amorphous Ga-Zn oxide (Ga:Zn = 1:1), H on metal at an O vacancy holding two H (charge 0) by DFT-r2SCAN (remark: such values missed their lab check, which had only other elements; a learned potential made the glass; some sites include a lasting rearrangement of the glass) → size of the quadrupole coupling C_Q of ²H (mean over 16 sites) 0.071 MHz, size of the quadrupole coupling C_Q of ²H (lowest of 16 sites) 0.037 MHz, size of the quadrupole coupling C_Q of ²H (highest of 16 sites) 0.101 MHz, scatter (1σ) of the size of the quadrupole coupling C_Q of ²H (over 16 sites) 0.019 MHz
a-InGaO (In:Ga = 1:5), H on metal at an O vacancy holding two H (charge +2) by LAK on r²SCAN geometries (remark: such values missed their lab check, which had only other elements; a learned potential made the glass; some sites include a lasting rearrangement of the glass) → size of the quadrupole coupling C_Q of ²H (mean over 9 sites) 0.071 MHz, size of the quadrupole coupling C_Q of ²H (lowest of 9 sites) 0.042 MHz, size of the quadrupole coupling C_Q of ²H (highest of 9 sites) 0.086 MHz, scatter (1σ) of the size of the quadrupole coupling C_Q of ²H (over 9 sites) 0.014 MHz
amorphous Ga-Zn oxide (Ga:Zn = 2:1), hydroxyl's H at interstitial H (charge -1; with two electrons trapped on metals) by LAK on r²SCAN geometries (remark: such values missed their lab check, which had only other elements; a learned potential made the glass; some sites may ionize in a larger cell; some sites aren't minima in HSE06; most sites include a lasting rearrangement of the glass) → size of the quadrupole coupling C_Q of ²H (mean over the 10 sites where its O is bonded to 1 Ga and 2 Zn) 0.226 MHz
a-InZnO (In:Zn = 1:5), hydroxyl's H at interstitial H (charge +1) by LAK on r²SCAN geometries (remark: such values missed their lab check, which had only other elements; a learned potential made the glass; some sites include a lasting rearrangement of the glass) → size of the quadrupole coupling C_Q of ²H (mean over 27 sites) 0.222 MHz, size of the quadrupole coupling C_Q of ²H (lowest of 27 sites) 0.123 MHz, size of the quadrupole coupling C_Q of ²H (highest of 27 sites) 0.307 MHz, scatter (1σ) of the size of the quadrupole coupling C_Q of ²H (over 27 sites) 0.058 MHz, size of the quadrupole coupling C_Q of ²H (mean over the 6 sites where its O is bonded to 1 In and 2 Zn) 0.216 MHz, size of the quadrupole coupling C_Q of ²H (mean over the 19 sites where its O is bonded to 3 Zn) 0.226 MHz